Calculations on Ru2Be17 (R-3m) with r2SCAN yield a volume per atom of 8 A^3/atom.
With r2SCAN+U, we obtain for BaFe2TiO6 (C2, #5) a calculated density of 5.48 g/cm³ and an energy above the convex hull of competing phases of 38 meV/atom.
With PBEsol, we obtain for the (0 0 1) ZrTaCo2 surface (P2_1/m, #11) (spin polarization neglected) a work function of 3.7 eV.
With r2SCAN, we obtain for Co2RhSi (Pnma) a calculated density of 8.81 g/cm³, an energy above the convex hull of competing phases of 89 meV/atom, an E_coh of 5.24 eV atom⁻¹ and a N(E_F) of 0.58 per eV per atom.
Calculations on NaMn3CrSe5 (Ama2) with r2SCAN yield a maximum atomic magnetic moment μ_max of 4.32 μB, a magnetization of 0.00 T and a FM stabilisation energy against the most favourable competing order of -93 meV per magnetic atom.
With r2SCAN, we obtain for Cu5RuO4 (P-1, #2) a formation energy per atom of -0.6 eV atom⁻¹.
Calculations on GaAlBN3 (P2_1, #4) with r2SCAN yield a calculated density of 4.26 g/cm³ and an E_coh of 5.54 eV atom⁻¹.
With HSE06, we obtain for MgB2O4 (C2/c) a calculated smallest valence-to-conduction band separation at the same k-point of 6.51 eV.
With r2SCAN, we obtain for SrTiO2(TeO3) (P-1, #2) a volume per atom of 15 A^3/atom.
With r2SCAN, we obtain for BaLa2Ga2As4 (P2_1/c, #14) a volume per atom of 28 A^3/atom.
With r2SCAN+rVV10, we obtain for AlSn2Se5F (Cm, #8) a calculated density of 5.01 g/cm³, an energy above the convex hull of competing phases of 57 meV/atom, an E_coh of 3.79 eV atom⁻¹ and a N(E_F) of 0.07 per eV per atom.
Calculations on FeGaN2 (I-42d, #122) with r2SCAN yield a calculated bandgap energy of 1.5 eV.